DFT results

formula; case; functional; remark; band centre of the lowest spin-minority V d band within the conduction band, measured from the valence band maximum [eV]; lower band edge of the lowest minority-channel V d resonance in the conduction band with respect to the VBM [eV]; upper band edge of the lowest minority-channel V d state in the conduction band relative to the VBM [eV]; filling of the lowest minority-spin V d level in the conduction band [%]; share on V of the lowest minority-spin V d level in the conduction band [%]
4H-SiC (space group P6₃mc) in which V replaces 2.78% of the C atoms (1.3×10²¹ cm⁻³); neutral charge state, periodic dopant images, hexagonal site coordinated by 4 Si, cell held at the pristine r2SCAN lattice, point symmetry m (Cs), SOC neglected; HSE06 on r2SCAN geometries; "not checked against measurements; another form is close in energy, and other methods may prefer it"; 3.84; 3.68; 3.88; 0.0; 46